{"compound": "TaCl4", "space_group": "C2/m", "method": "r2SCAN+rVV10", "mean distance from the Ta site to its 6 nearest neighbours [Å]": 2.417}
{"compound": "GaTaO4", "space_group": "C2/m", "method": "DFT (r2SCAN)", "mean distance from the Ta site to its 6 nearest neighbours [Å]": 2.013}
{"compound": "Hf2TaS4Se2", "space_group": "Cm", "method": "rev-vdW-DF2", "mean distance from the Ta site to its 6 nearest neighbours [Å]": 2.509}